Simulation summary

At the PBE0 level, GeSi5N8 (Pm) shows a computed largest gap near E$_{F}$ of 6.435 eV and a computed gap between the highest occupied and lowest unoccupied levels of 6.435 eV. At the GGA-PBE level, In substituting for Zn (site 2 of 2) in MgCd3Zn2S6 (P3m1) (1 in 6) (remark: doubtful: the moment doesn't fit the electron count, so bands are partly filled on this k-mesh) shows a net spin magnetisation per cell of 0.778 Bohr magnetons and a max. atomic spin moment m$_{s}$ of 0.200 Bohr magnetons. At the GGA-PBE level, Pb4TeSSe2(110) (P4mm, no. 99) (t_film = 12.3 Å) shows a computed direct gap E$_{g}$,dir of 0.729 eV. According to PET-OMat-S (machine-learned potential), HFeSe$_{2}$ (Pnnm) has an E$_{f}$ of -0.12 eV/atom. According to PBE+D3(BJ), a neutral vacancy on the Te sublattice (site 3 of 4) in kochkarite (PbBi$_{4}$Te$_{7}$) (simulation box of 36 atoms) has an avg. 1NN radial relaxation around the defect (+ outward, − inward) of -0.209 Å and a maximum atomic displacement in the host lattice of 0.219 Å. According to SCAN, ordered GeTe$_{0.75}$Se$_{0.25}$ (R3m) has an electron effective mass of 0.15 m0. According to vdW-DF-cx, a 2D slab of Bi$_{2}$Te$_{3}$ (R-3m) (layer number N = 1) has a CBM depth below vacuum of 4.43 eV. In experiments on Bi2Te3 (R-3m), the electron affinity is 5.2 eV. At the GGA-PBE level, the (10-10) surface of wurtzite ZnS (P63mc) (13.1 Å film) shows a CBM depth below vacuum of 3.64 eV. Measurements on ZnS (phase not stated) find an electron affinity of 3.9 eV (300 K). According to PBE+D3(BJ), a neutral S vacancy (next to 3 Zr) in ZrSnS4 (P-3m1) (24-atom cell) (remark: doubtful: the moment doesn't fit the electron count, so bands are partly filled on this k-mesh) has a net spin magnetisation per cell of 1.121 Bohr magnetons and a max. atomic spin moment m$_{s}$ of 0.119 Bohr magnetons. According to GGA-PBEsol, defect chalcopyrite HgGa$_{2}$Te$_{4}$ has a lattice parameter a of 6.093 Å and a unit cell dimension c of 11.81 Å. As measured, it has a = 6.025 Å (tetragonal defect chalcopyrite type). At the LDA level, Ca$_{3}$MgOF$_{6}$ (Pmn2$_{1}$) shows an average volume per atom of 13.0 Å^3/atom. At the GGA-PBE level, ordered Ga$_{0.25}$Al$_{0.75}$N(11-20) (R-3m) (slab thickness = 7.3 Å) shows a surface energy of 2.71 J/m².